Simulation summary

Calculations on a 3-atom Nb cluster on bare Ge(100), with buckled dimers (p(2×2)) (lowest flat-lying form) with r²SCAN+rVV10 (remark: may include a change of the surface itself; an atom lies within the surface; the flat form isn't level) yield a minimum intra-cluster Nb-Nb bond length of 2.59 Å, a d<sub>min</sub> to surface Ge of 2.65 Å, a sum of the Bader charges of the cluster atoms of 2.38 e, a m<sub>s</sub> of the cluster (Hirshfeld, net) of 0.3 μB and a cluster–support adhesion energy, E<sub>adh</sub> (gas-phase cluster fixed in the adsorbed geometry as reference, positive for binding) of 11.80 eV.
Calculations on the SiH<sub>3</sub>Cl* → SiH<sub>3</sub>* + Cl* step on Si-terminated Mo<sub>3</sub>Si(110) at a N(CH<sub>3</sub>)<sub>2</sub> precoverage of 3.7 nm⁻² (1.35 nm² surface supercell) with rev-vdW-DF2 (remark: this method missed its lab check on clean surfaces' barriers; an adsorbed state may be short-lived; the layer rearranges into a higher form than its reference, and a lower one may exist; the search may have missed a lower arrangement of the layer) yield a transition-state energy relative to the adsorbed reactant of 0.42 eV.
Calculations on an O atom (bonded to 3 Ga at 1.83 to 2.01 Å) in Ga<sub>2</sub>O<sub>3</sub> (amorphous) (defect-free, melt-quenched sample 5) with DFT (r2SCAN) (remark: such values missed their lab check; a learned potential made the glass) yield a C_Q (e²qQ/h) of ¹⁷O of 5.87 MHz and a η<sub>Q</sub> of 0.35.
With hybrid DFT (HSE06), we obtain for the P<sub>Si</sub>–V<sub>Hf</sub> pair in zircon-type hafnium(IV) silicate (charge 0, spin 1/2, about C1 symmetry, nucleus: O with 1 Si at 1.63 Å and 2 Hf at 2.10 to 2.33 Å, 2.76 Å from the atom with the most spin) (remark: this charge is never the stable one) a ¹⁷O isotropic hyperfine coupling constant of -6.23 MHz, a ¹⁷O anisotropic hfi parameter (A∥ − a)/2 of -5.52 MHz, an atomic spin population (Voronoi partitioning) of 0.029 electrons, a s contribution to the site's PAW-sphere spin magnetisation of 0.001 electrons and a PAW-sphere p spin population of the atom of 0.026 electrons.
Calculations on elimination of one N(CH3)2 ligand from surface-bound Al(N(CH3)2)2(ethylcyclopentadienyl), leaving Al(N(CH3)2)(ethylcyclopentadienyl)* and N(CH3)2* on the Al-terminated (10-11) face of Ni2Al3 with RPBE//rev-vdW-DF2 (remark: the barrier may be far too high, as the path may not begin at the reactant's lowest pose) yield an E<sub>TS</sub> − E(gas-phase reactant) of -0.42 eV.
With optB88-vdW//rev-vdW-DF2, we obtain for I/NiSi<sub>2</sub>(111) (adatom, Si-terminated surface, preadsorbed Ni at 15.6 nm⁻²) (1.15 nm² surface supercell) (remark: the same calculation in rev-vdW-DF2 missed its lab check on clean surfaces) an adsorption energy E<sub>ads</sub> (negative = bound) of -2.85 eV and a shift in adsorption energy vs. the clean surface (positive if weaker) of -0.32 eV.
With harmonic transition-state theory on RPBE//rev-vdW-DF2, we obtain for the reaction Co(tmeda)Cl2* → Co(CH3N(CH2)CH2CH2N(CH3)CH3)Cl2* + H* on Si-terminated CoSi2(111) precovered with 5.4 CH3 per nm² (1.49 nm² cell, tmeda: tetramethylethylenediamine) (remark: the surface itself rearranges; may be too fast, as any rise to the separated fragments isn't counted) a decadic logarithm of the forward rate coefficient in s⁻¹ at 200 °C of -3.3, a decadic logarithm of the forward rate coefficient in s⁻¹ at 300 °C of -0.5 and a decadic logarithm of the forward rate coefficient in s⁻¹ at 400 °C of 1.5.
Calculations on Cl on C's site in 4H-SiC (space group P63mc) (4H polytype, hexagonal (h) C site, neutral, 1 unpaired electron, 1e20 defects/cm³) with r²SCAN + T-matrix and Boltzmann transport (remark: this method missed its lab check; leaves out scattering by the defect's spin or reorientation) yield a 300 K lattice thermal conductivity k<sub>⊥c</sub> of 228 W/mK and a c-axis lattice thermal conductivity κ<sub>L</sub> at 300 K of 198 W/mK.
With LAK on r²SCAN geometries, we obtain for an O atom (bonded to 1 In, 1 Ga and 1 Zn; 3.12 Å from the defect) at an O vacancy (charge 0; the missing O was bonded to 1 In and 2 Ga; nearest metals Ga at 1.6 Å, In at 1.7 Å, Ga at 2.8 Å, Ga at 3.2 Å and Ga at 3.6 Å) in amorphous multicomponent oxide with In, Ga and Zn cations in a mole ratio of 2:3:1 (remark: such values missed their lab check; a learned potential made the glass; includes a lasting rearrangement of the glass) a C_Q (e²qQ/h) of ¹⁷O of 4.88 MHz.
Calculations on the Ca<sub>Hf</sub>–W<sub>Hf</sub> pair in monoclinic hafnium(IV) oxide (charge -1, spin 1/2, about C1 symmetry, nucleus: O with 1 W at 1.94 Å and 2 Hf at 2.14 to 2.16 Å, 1.94 Å from the atom with the most spin) with hybrid DFT (HSE06) yield a ¹⁷O isotropic hyperfine coupling constant of 3.34 MHz, a ¹⁷O anisotropic hfi parameter (A∥ − a)/2 of -5.20 MHz, a C<sub>Q</sub>(¹⁷O) of -2.71 MHz, a quadrupolar asymmetry parameter η<sub>Q</sub> of 0.81, an atomic spin population (Voronoi partitioning) of 0.030 electrons and a PAW-sphere p spin population of the atom of 0.003 electrons.
With DFT (r2SCAN), we obtain for diffusion of the interstitial N along the coincidence interface of tetragonal MoSi2(110) with N-terminated WC-type TaN(0001) (matched at 4:9 surface cells, rotated by 0.1°, TaN strained by 2.8% and 2.5%) (remark: this method missed its lab check; an idealized interface; some host atoms leave their sites in the lowest form) an energy barrier to migration along [-111] of 1.90 eV, an E<sub>m</sub> in the plane, perpendicular to [-111] of 1.90 eV, a lowest-direction migration energy relative to bulk of 0.94 eV and a migration barrier in the easiest direction minus the bulk's, plus the segregation energy of -2.71 eV.
Calculations on an excess Ti atom in non-crystalline TiB<sub>2</sub> (inserted into the largest voids, then relaxed, average over sites) with PBEsol on r²SCAN geometries (remark: the same calculation in r2SCAN missed its lab check; a learned potential made the glass; the glass settled further at some sites; single hops understate the barrier to diffusion) yield a lowest barrier for a single hop of 2.92 eV and an insertion energy at the transition state of the easiest hop, with respect to bulk Ti of 1.14 eV.
Calculations on F on N's site with added H near the interface of Al2O3 on GaN(0001) (6.2 Å into the GaN from interface 1, the Ga face, (0001), of GaN against Al2O3) with DFT (r2SCAN) (remark: one site in one model; a metastable level in HSE06; its depth differs with its charge; the same calculation in HSE06 missed its lab check) yield a thermodynamic charge-state transition energy (+3/+2) from the valence band top of GaN of 1.92 eV.
Calculations on one manganese atom adsorbed on the bare (0001) face of β-phase Si<sub>3</sub>N<sub>4</sub> (no reaction with the surface) with DFT (PBEsol) (remark: the same calculation in r2SCAN+rVV10 missed its lab check; the surface is metastable, as it has a lower form) yield a binding energy relative to the free atom (positive = bound) of 4.79 eV.
Calculations on trisilylamine adsorbed on Si(111), with one Cl on each top Si atom (molecular adsorption, coverage 0.87 nm⁻²) with ωB97M-V//r²SCAN+rVV10 (remark: not checked against measurements) yield an adsorption energy (negative if bound) of -0.42 eV.
With DFT (r2SCAN), we obtain for the Si<sub>Al</sub>–H<sub>i</sub> pair in corundum (aluminum(III) oxide) (total magnetic moment 1 μB for q = +1 and 0 μB for q = 0, metastable configuration at q = 0) (remark: one charge is never the lowest (negative U)) a ΔQ in the one-dimensional configuration coordinate diagram (+1/0) of 2.52 amu^½ Å and a largest single-atom relaxation between charge states +1 and 0 of 0.28 Å.
Calculations on Ru<sub>Bi</sub> in Aurivillius-phase strontium bismuth tantalum oxide (space group #36) with hybrid DFT (HSE06) yield a lowest stable charge state of -1 e.
With rev-vdW-DF2, we obtain for chd adsorbed on Ru(0001) precovered with 3.1 Me-amd per nm² (1.59 nm² cell, Me-amd: N,N'-dimethylacetamidinate, chd: 1,3-cyclohexadiene) a largest C-C bond length inside the adsorbate of 1.53 Å.
Calculations on SiH<sub>3</sub>CH<sub>2</sub>CHCH<sub>2</sub>* dissociation to CH<sub>2</sub>CHCH<sub>2</sub>* and SiH<sub>3</sub>* on the mixed Ni/Si termination of NiSi(010) (b < a < c setting) with harmonic transition-state theory on r²SCAN+rVV10//rev-vdW-DF2 (remark: the same calculation in rev-vdW-DF2 missed its lab check on barriers; a much lower path may exist) yield a decadic logarithm of the forward rate coefficient in s⁻¹ at 200 °C of -4.1, a decadic logarithm of the forward rate coefficient in s⁻¹ at 300 °C of -0.9, a decadic logarithm of the forward rate coefficient in s⁻¹ at 400 °C of 1.3 and a log10 of the reaction probability per gas-surface collision at 300 °C of 0.0.
Calculations on SiH<sub>3</sub>Cl(ads) → SiH<sub>3</sub>(ads) + Cl(ads) on Si-terminated PtSi(011), axes b < a < c, at an Pt precoverage of 17.7 nm⁻² (1.58 nm² surface supercell) with harmonic transition-state theory on r²SCAN+rVV10//rev-vdW-DF2 (remark: the same calculation in rev-vdW-DF2 missed its lab check on clean surfaces' barriers; an adsorbed state may be short-lived; it may split as it lands; the path may rise further; only an estimate, as no saddle converged; further bonds break past the saddle) yield a decadic logarithm of the forward rate coefficient in s⁻¹ at 200 °C of 12.7, a decadic logarithm of the forward rate coefficient in s⁻¹ at 300 °C of 12.6 and a decadic logarithm of the forward rate coefficient in s⁻¹ at 400 °C of 12.5.
Calculations on Re substituting for Mo at the Σ5 (310)[001] symmetric tilt grain boundary in bcc Mo (rhenium at an areal density of one atom per 0.31 nm² of interface, tensile loading normal to the interface at 0 K, transverse lattice held constant, 52-site bicrystal with a minimum width of 5.2 Å and interfaces 13 Å apart, strain based on the impurity-free bicrystal's length) with DFT (r2SCAN) (remark: not fully relaxed) yield a radius of the largest cavity at a strain of 18%, from its centre to the nearest nucleus of 3.3 Å and a maximum lateral displacement between neighbouring atoms at 18% strain of 2.4 Å.
With HSE06 on r²SCAN geometries, we obtain for a Ga atom (bonded to 5 O; 3.54 Å from the defect) at an O vacancy holding one H (charge +1; as H on metal; the missing O was bonded to 2 Ga and 1 Zn; nearest metals Ga at 1.6 Å, Zn at 2.3 Å, Ga at 2.8 Å, Ga at 2.8 Å and Ga at 3.2 Å) in amorphous Ga-Zn oxide (Ga:Zn = 5:1) (remark: such values missed their lab check; a learned potential made the glass) a ⁷¹Ga C_Q of -17.3 MHz.
With PBEsol ΔSCF on r²SCAN+rVV10 geometries, we obtain for an N atom (bonded to 2 C and Si, and to Zn of the surface) of intact adsorbed SiMe2(NMe2)2 on ZnO(10-10) (wurtzite), fluorinated, 11.9 F per square nanometre (0.75 nm⁻² coverage) (remark: its lab check passed, but had no case like this; the surface is metastable, as it has a lower form; a bond of the surface opens) an E<sub>B</sub>(N 1s) (adsorbate-free surface E<sub>vac</sub> = 0, calibrated to one experimental line) of 405.65 eV.
With ωB97M-V/SMD//B3LYP-D4, we obtain for the second transition state in the aqueous cleavage of the Si-N bond of Si(OH)3-NHSi(NH2)3 (a cluster model of silicon nitride) by HF with H3O⁺ (3 further explicit waters, etchant at 1 mol/L, its parts already together, associative path; at this point: H transfer) a WBI(Si–N_leaving) of 0.58, a net atomic charge of the silicon centre from intrinsic atomic orbitals of 1.88 e and a q<sub>IAO</sub>(leaving N) of -1.09 e.
Calculations on the reaction AlMe2(OiPr) → AlMe(OiPr)* + Me* (dissociative adsorption) on bare W(110) surface (surface cell area 1.13 nm²) with rev-vdW-DF2//r²SCAN+rVV10 (remark: not checked against measurements) yield an E<sub>ads</sub> before reaction (negative = bound) of -2.58 eV, an overall reaction energy, from the separated reactants to the product of -2.81 eV and an E(product, best site found) − E(separated reactants) of -3.07 eV.
Calculations on the reaction O-H* + SnBr4 → O-SnBr3* + HBr (first ligand exchange) on α-cristobalite SiO<sub>2</sub>(101) surface with 4.9 single silanol groups/nm² (1.63 nm² surface cell) with r²SCAN+rVV10 yield an E<sub>HOMO</sub> (slab, vs. vacuum, before reaction) of -8.31 eV, a slab LUMO energy relative to vacuum before the reaction step of -1.60 eV, a position of the slab's highest filled level on the vacuum scale following the reaction and release of any volatile product of -7.98 eV and a slab LUMO energy relative to vacuum after the reaction step (any gaseous product removed) of -3.96 eV.
With LAK on r²SCAN geometries, we obtain for an O atom (bonded to 1 Ga and 2 Zn; 3.48 Å from the defect) at an O vacancy (charge 0; the missing O was bonded to 2 Ga and 2 Zn; nearest metals Ga at 1.5 Å, Zn at 1.6 Å, Zn at 2.3 Å, Ga at 2.7 Å and Ga at 3.5 Å) in amorphous multicomponent oxide with In, Ga and Zn cations in a mole ratio of 1:3:6 (remark: such values missed their lab check; a learned potential made the glass; the sign means little, as η is near 1) a C_Q (e²qQ/h) of ¹⁷O of 4.19 MHz.
With DFT (r2SCAN), we obtain for cadmium(II) telluride (CdTe) (space group #216) ((100) equi-biaxial tensile straining with free Poisson relaxation perpendicular to the plane) an average in-plane true stress at 0.8% biaxial strain of 0.31 GPa, an average in-plane true stress at 2% biaxial strain of 0.76 GPa, an average in-plane true stress at 4% biaxial strain of 1.41 GPa, an average in-plane true stress at 6% biaxial strain of 1.99 GPa, an average in-plane true stress at 8% biaxial strain of 2.51 GPa and an average in-plane true stress at 10% biaxial strain of 2.98 GPa.
With r²SCAN ΔSCF, we obtain for an N atom (bonded to 1 N at 1.41 Å and 4 Ti at 2.02 to 2.26 Å; 2.7 Å from the defect's centre; in the electrode's outer plane) at interstitial O (2.3 Å into the electrode from the electrode's outer plane) in a stack of sandwich of non-crystalline ZrO<sub>2</sub> between TiN(001) slabs (oxygen content raised by 5.2 atoms per nm²) (remark: atoms' shifts narrowly missed their lab check; one small model of the interface; includes a wider rearrangement of the stack; atoms move off their sites) an E<sub>B</sub>(N 1s, with defect) − E<sub>B</sub>(N 1s, same atom without defect) of 1.14 eV.
With r²SCAN ΔSCF on r²SCAN+rVV10 geometries, we obtain for an N atom (in C2H6N; bonded to 2 C, and to Ir of the surface) of the adsorbed product of the step Ta(NMe2)5 → Ta(NMe2)4* + NMe2* on pristine Ir(111) (0.98 nm⁻² coverage) (remark: its lab check passed, but had no case like this; the product may have lower forms) a N 1s binding energy (referenced to the Fermi level, calibrated to one measured line) of 397.48 eV.
With DFT (r2SCAN), we obtain for an extra cobalt atom in phosphosilicate glass with a 1:8 P-to-Si ratio (+1 charge state, average over supercells) (remark: not checked against measurements; the glass is a bond-switching model) a migration barrier over 10 Å from the lowest-energy site of 1.06 eV.
With r²SCAN+rVV10, we obtain for the BH<sub>3</sub>/cubic TaN(100) adsorption system (bare surface, distorted) (molecular adsorption, coverage 0.65 nm⁻²) (remark: this method missed its lab check; the thin slab distorts; counts from the monomer, though the vapour can be largely dimers; the surface is metastable, as it has a lower form) an adsorption energy (negative if bound) of -2.82 eV.